First-principles data

a free-standing (001) film of 4 cation layers cut from monoclinic (P21/c) HfO2, bare by HSE06 on r2SCAN+rVV10 geometries (remark: this method missed its lab check; the k-mesh can miss a band edge) → ionisation energy from the bulk band edge (mean of both faces) 8.52 eV
a free-standing (011) film of 8 cation layers cut from polar orthorhombic (Pca21) ZrO2, polar axis c, with 1 × (O replaced by 2 Cl) on each face per 38 Å² cell, faces named by its polarization as cut by r2SCAN+rVV10 (remark: not checked against measurements; the film left that phase as it relaxed, and what it became depends on the search; the k-mesh can miss a band edge) → ionization energy at the positive polar face 8.27 eV, ionization potential of the negatively polarized surface 8.26 eV, χ (P⁺ surface) 4.27 eV, EA of the negatively polarized surface 4.27 eV, calculated band gap E_g (counting any surface states) 3.99 eV